* CaMg3O4 (space group Pm-3m): DFT-PBEsol energy of formation -2.76 eV/atom
* PtSi2Ti (space group Pmn2_1, orthorhombic): DFT-PBEsol energy of formation -0.63 eV/atom
* TaMoTe4, sheet: PBEsol+SOC (remark: doubtful: it includes the strain energy of another functional's geometry) energy of formation -0.26 eV/atom
* IrSbTe (space group Pca21): DFT-r2SCAN (remark: doubtful: it includes the strain energy of another functional's geometry) energy of formation -0.50 eV/atom
* Pb6SnS7 (space group R-3m): AM05 (remark: doubtful: it includes the strain energy of another functional's geometry) energy of formation -0.48 eV/atom
* LaO4Zn3 (space group P-43m, cubic): DFT-r2SCAN energy of formation -1.92 eV/atom
* HfN3Zr2 (space group C2/m, monoclinic): DFT-PBEsol energy of formation -1.92 eV/atom
* ReS3SeV, two-dimensional crystal: DFT-PBE energy of formation -0.74 eV/atom
* B4BaCu4O12Sr (space group I422, tetragonal): MACE-MPA-0 (machine-learned potential) (remark: not the ground state) energy of formation -2.04 eV/atom
* MgO6V2 (space group C2/m, monoclinic): DFT (LDA) (remark: doubtful: it includes the strain energy of another functional's geometry) energy of formation -2.73 eV/atom; vs experiment: formation enthalpy = -526.19 kcal/mol (298 K)
* Pd2Se3Te (space group P2_1, monoclinic): DFT-PBEsol energy of formation -0.30 eV/atom
* Al2GaIn3N6 (space group C2/m, monoclinic): PET-OMat-S (machine-learned potential) energy of formation -0.19 eV/atom
* ullmannite-type PdSbSe: PET-OMat-S (machine-learned potential) energy of formation -0.41 eV/atom
* Si2GeSn (space group P3m1): DFT-PBE energy of formation 0.12 eV/atom
* Au2CsGe8Rb5 (space group Pmm2, orthorhombic): MACE-MPA-0 (machine-learned potential) energy of formation -0.26 eV/atom
* Ba3Ge7Pb2 (space group C2/m, monoclinic): DFT-r2SCAN energy of formation -0.26 eV/atom